DFT results

FePtNi2 in Pmma | LAK | density of states within about 0.2 eV of the Fermi energy 0.479 states/eV per atom | spin polarisation in the vicinity of the Fermi level -54.68 % | maximum atom-resolved spin moment 3.368 μB